{"compound": "intermetallic LaAg8In4", "space_group": "No. 140", "method": "r2SCAN", "bulk modulus [GPa]": 81}
{"compound": "GeSi7C8", "space_group": "P-3m1", "method": "r2SCAN", "bulk modulus [GPa]": 219}
{"compound": "SnO2 (tin oxide)", "space_group": "No. 60", "method": "r2SCAN", "bulk modulus [GPa]": 196, "observed": "SnO2 (rutile, P42/mnm): bulk modulus 212.3 GPa"}
{"compound": "CoMoTe4 (cobalt molybdenum telluride)", "space_group": "No. 194", "method": "r²SCAN+rVV10", "bulk modulus [GPa]": 46}
{"compound": "CsDyBi2Se5 (cesium dysprosium bismuth selenide)", "space_group": "No. 62", "method": "r²SCAN+rVV10", "bulk modulus [GPa]": 33}
{"compound": "K6AlO3", "space_group": "P-1", "method": "r2SCAN", "bulk modulus [GPa]": 7}
{"compound": "IrRu3Sb9Te3", "space_group": "No. 146", "method": "r2SCAN", "bulk modulus [GPa]": 100}
{"compound": "SrFe2Al4Si2 (strontium iron aluminum silicide)", "space_group": "No. 123", "method": "r2SCAN", "bulk modulus [GPa]": 89}
{"compound": "intermetallic FeCo3", "space_group": "No. 225", "method": "r2SCAN", "bulk modulus [GPa]": 204}
{"compound": "Mg2HfN2 (magnesium hafnium nitride)", "space_group": "No. 164", "method": "r²SCAN+rVV10", "bulk modulus [GPa]": 126}
{"compound": "intermetallic CoPt3", "space_group": "No. 65", "method": "r2SCAN", "bulk modulus [GPa]": 245}
{"compound": "brownmillerite Co2La2O5", "method": "r²SCAN+U", "bulk modulus [GPa]": 118}
{"compound": "Be2Si5N8", "space_group": "P21/m", "method": "r2SCAN", "bulk modulus [GPa]": 214}
{"compound": "HgAs", "space_group": "P-3m1", "method": "r²SCAN+rVV10", "bulk modulus [GPa]": 26}
{"compound": "intermetallic MgPt2Be2", "space_group": "No. 127", "method": "r2SCAN", "bulk modulus [GPa]": 168}
{"compound": "ZnLiGe2N4", "space_group": "No. 82", "method": "r²SCAN+rVV10", "bulk modulus [GPa]": 132}